Simulation summary

Formula  System  Method  Remark  Result
amorphous-phase InGaZnO₄  metal with the most spin at an O vacancy holding one H (charge 0; with one electron trapped on metals)  LAK on r2SCAN geometries  not checked against measurements; a learned potential made the glass; the isotropic part lacks core polarization; such forms are almost never the stable ones; most sites may ionize in a larger cell; some sites aren't minima in HSE06; some sites ionize in HSE06  isotropic ¹¹⁵In hyperfine coupling (mean over 11 sites where that is In) 5372 MHz; isotropic ¹¹⁵In hyperfine coupling (lowest of 11 sites where that is In) 2123 MHz; isotropic ¹¹⁵In hyperfine coupling (highest of 11 sites where that is In) 8037 MHz; scatter (1σ) of the isotropic ¹¹⁵In hyperfine coupling (over 11 sites where that is In) 1841 MHz
amorphous mixed oxide of indium, gallium and zinc in the atomic proportions 1:1:4  In atom (neighbours O at 2.03, 2.05, 2.08 and 2.10 Å; nearest metal Zn at 3.00 Å; 5.07 Å from the defect) at an O vacancy (charge +1; the missing O was bonded to 3 Zn; nearest metals Zn at 1.9 Å, Zn at 1.9 Å, Zn at 2.5 Å, Zn at 3.0 Å and Zn at 3.0 Å)  r2SCAN  not checked against measurements; a learned potential made the glass; it may ionize in a larger cell; this method's Ga and In couplings were 30 to 70% too small in two measured radicals; the isotropic part lacks core polarization; this form is never the stable one in HSE06  isotropic ¹¹⁵In hyperfine coupling 240 MHz; principal ¹¹⁵In hyperfine value (smallest in size) 238 MHz; principal ¹¹⁵In hyperfine value (middle in size) 238 MHz; principal ¹¹⁵In hyperfine value (largest in size) 244 MHz
amorphous In-Ga oxide (In:Ga = 2:1)  In atom (neighbours O at 2.12, 2.18, 2.26, 2.27, 2.31 and 2.37 Å; nearest metal In at 3.26 Å; 5.87 Å from the defect) at an O vacancy holding one H (charge 0; as H on metal; the missing O was bonded to 2 In and 1 Ga; nearest metals Ga at 1.9 Å, In at 2.2 Å, In at 2.3 Å, In at 3.4 Å and In at 3.5 Å)  HSE06 on r2SCAN geometries  not checked against measurements; a learned potential made the glass; this method's Ga and In couplings were 30 to 70% too small in two measured radicals; the isotropic part lacks core polarization; this form is never the stable one in HSE06  isotropic ¹¹⁵In hyperfine coupling 42.3 MHz; principal ¹¹⁵In hyperfine value (smallest in size) 41.6 MHz; principal ¹¹⁵In hyperfine value (middle in size) 41.7 MHz; principal ¹¹⁵In hyperfine value (largest in size) 43.8 MHz
amorphous In-Ga-Zn oxide (In:Ga:Zn = 1:3:6)  In atom (neighbours O at 2.06, 2.14, 2.16, 2.18 and 2.25 Å; nearest metal Zn at 3.04 Å; 5.19 Å from the defect) at an O vacancy holding one H (charge 0; as H on metal; the missing O was bonded to 1 Ga and 3 Zn; nearest metals Zn at 1.6 Å, Zn at 1.7 Å, Zn at 1.8 Å, Zn at 3.5 Å and Zn at 3.5 Å)  r2SCAN  not checked against measurements; a learned potential made the glass; this method's Ga and In couplings were 30 to 70% too small in two measured radicals; the isotropic part lacks core polarization; this form is never the stable one in HSE06  isotropic ¹¹⁵In hyperfine coupling 50.7 MHz; principal ¹¹⁵In hyperfine value (smallest in size) 48.6 MHz; principal ¹¹⁵In hyperfine value (middle in size) 49.3 MHz; principal ¹¹⁵In hyperfine value (largest in size) 54.4 MHz
amorphous In-Ga-Zn oxide (In:Ga:Zn = 1:2:1)  In atom (neighbours O at 2.09, 2.11, 2.15, 2.17 and 2.34 Å; nearest metal Ga at 3.04 Å; 4.82 Å from the defect) at an O vacancy (charge +1; the missing O was bonded to 1 In, 1 Ga and 1 Zn; nearest metals Ga at 2.0 Å, Zn at 2.0 Å, In at 2.9 Å, Ga at 3.1 Å and Ga at 3.2 Å)  LAK on r2SCAN geometries  not checked against measurements; a learned potential made the glass; the isotropic part lacks core polarization; this form is never the stable one in HSE06  isotropic ¹¹⁵In hyperfine coupling 87.0 MHz; principal ¹¹⁵In hyperfine value (smallest in size) 86.0 MHz; principal ¹¹⁵In hyperfine value (middle in size) 86.0 MHz; principal ¹¹⁵In hyperfine value (largest in size) 88.0 MHz
amorphous mixed oxide of indium, gallium and zinc in the atomic proportions 1:1:2  In atom (neighbours O at 2.13, 2.14, 2.30, 2.33 and 2.35 Å; nearest metal Zn at 2.92 Å; 2.11 Å from the defect) with the most spin in its sphere at an O vacancy (charge +1; the missing O was bonded to 2 In and 2 Zn; nearest metals Zn at 2.0 Å, In at 2.1 Å, In at 2.3 Å, Zn at 2.4 Å and In at 3.2 Å)  LAK on r2SCAN geometries  not checked against measurements; a learned potential made the glass; the isotropic part lacks core polarization; this form is never the stable one in HSE06  isotropic ¹¹⁵In hyperfine coupling 2257 MHz; principal ¹¹⁵In hyperfine value (smallest in size) 2198 MHz; principal ¹¹⁵In hyperfine value (middle in size) 2201 MHz; principal ¹¹⁵In hyperfine value (largest in size) 2373 MHz
amorphous oxide of In and Zn in the atomic ratio 1:2  In atom (neighbours O at 2.10, 2.10, 2.12, 2.13, 2.37 and 2.52 Å; nearest metal In at 3.05 Å; 4.2 Å from the defect) at an O vacancy (charge +1; the missing O was bonded to 2 In and 2 Zn; nearest metals In at 1.8 Å, Zn at 2.0 Å, In at 2.6 Å, Zn at 3.0 Å and Zn at 3.0 Å)  r2SCAN  not checked against measurements; a learned potential made the glass; this method's Ga and In couplings were 30 to 70% too small in two measured radicals; the isotropic part lacks core polarization; this form is never the stable one in HSE06  isotropic ¹¹⁵In hyperfine coupling 18.5 MHz; principal ¹¹⁵In hyperfine value (smallest in size) 17.3 MHz; principal ¹¹⁵In hyperfine value (middle in size) 17.8 MHz; principal ¹¹⁵In hyperfine value (largest in size) 20.5 MHz
amorphous In-Ga-Zn oxide (In:Ga:Zn = 5:1:6)  In atom (neighbours O at 2.09, 2.15, 2.15, 2.16 and 2.24 Å; nearest metal Zn at 2.99 Å; 5.34 Å from the defect) at an O vacancy (charge +1; the missing O was bonded to 3 In and 1 Zn; nearest metals Zn at 1.8 Å, In at 2.3 Å, In at 2.5 Å, In at 2.8 Å and In at 2.9 Å)  HSE06 on r2SCAN geometries  not checked against measurements; a learned potential made the glass; it may ionize in a larger cell; this method's Ga and In couplings were 30 to 70% too small in two measured radicals; the isotropic part lacks core polarization; this form is never the stable one in HSE06  isotropic ¹¹⁵In hyperfine coupling 101 MHz; principal ¹¹⁵In hyperfine value (smallest in size) 97.0 MHz; principal ¹¹⁵In hyperfine value (middle in size) 98.0 MHz; principal ¹¹⁵In hyperfine value (largest in size) 107 MHz